Calculated properties

formula & space group & case & functional & remark & result \\
\hline
InGaZnO$_4$ & P2/m & Zn vacancy paired with antisite Ga on the Zn sublattice, Ga and Zn ordered in rows, charge 0, spin 1/2, about Cs symmetry, nucleus: Ga with 5 O at 1.86 to 2.15 Å, 4.47 Å from the atom with the most spin, mean of 2 alike & DD-PBE0 on HSE06 geometries & this charge is never the stable one & ⁶⁹Ga quadrupole coupling constant 14.2 MHz; site spin magnetisation (Voronoi-cell integration) 0.000 electrons \\
amorphous SiO2 of low density & - & reaction Si-O + H2O → Si-OH + H-O of one molecule with one Si-O bond, at one 1.61 Å bond picked as typical, with the attacked Si bonded to 4 O, and the leaving O to 2 Si at an angle of 146° to the bond & PBE0-D3(BJ) on r2SCAN+rVV10 geometries & the same calculation in r2SCAN+rVV10 missed its lab check on reaction energies; the glass is a bond-switching model & Δ$_r$E relative to the infinitely separated molecule and glass, negative if exoergic 0.45 eV \\